UPaLiSe₄ (space group Imma, #74)
functional: r2SCAN+rVV10
E_form: -1.53 eV per atom

CoLaBaO₄ (space group Cm, #8)
functional: r2SCAN+U
wavelength of the dip in R(λ): 470 nm
reflectivity at the bottom of the spectral dip: 11 %

Zn₄Au₅Cu (space group P4/mmm, #123)
functional: r²SCAN
average interband dielectric loss factor ε″ over the 800–2500 nm band: 19

SrRu2O8 (space group C2/c)
functional: r²SCAN
principal EFG component V_zz at the Sr site: -7.10 ×10²¹ V/m²
EFG asymmetry (Sr): 0.23
magnitude of e²qQ/h at the Sr site: 52.4 MHz
highest ν_NQR(Sr): 8.70 MHz
principal EFG component V_zz at the Ru site: 3.22 ×10²¹ V/m²
EFG asymmetry (Ru): 0.69

V₃Nb₃B₄ (space group Amm2, #38)
functional: r²SCAN
ε_2^inter(0.5 eV): 49
ε_2^inter(0.75 eV): 47
ε_2^inter(1 eV): 43
ε_2^inter(1.25 eV): 33
ε_2^inter(1.5 eV): 28
ε_2^inter(2 eV): 24

CuFeSrAs₂ (space group I4̄m2, #119)
functional: r²SCAN
largest spin magnetic moment in an atom-centered sphere: 3.04 μB

NpHgSrI₆ (space group P312, #149)
functional: r2SCAN+rVV10
electron effective mass in the ab plane: 8.2 m_0

CrScAs₂ (space group R3̄m, #166)
functional: r²SCAN
nearest-neighbour bond length d(Cr–As): 2.57 Å
nearest-neighbour bond length d(Sc–As): 2.72 Å